First-principles data

Within r2SCAN+rVV10, ordered Mg0.25Hg0.125Zn0.625Se [P3m1] is found to have a volume of 24.1 Å³/atom.